First-principles data

RhFeMg₄La₂ [Amm2, no. 38] by r²SCAN => smallest spin wave velocity 13 km s⁻¹
Sc₃Se [Pnma, no. 62] by r²SCAN => smallest spin wave velocity 46 km s⁻¹
CoHoSi [Pnma, no. 62] by r²SCAN (remark: The state that began with all its spins parallel has moments of quite other sizes, and lies 29 meV per spin above this order in r2SCAN, which is far less than in the model. So its spins don't follow the model, and none of these values can be relied on) => smallest spin wave velocity 20 km s⁻¹
VMg₄O₅ [I4/m, no. 87] by r²SCAN => smallest spin wave velocity 1.4 km s⁻¹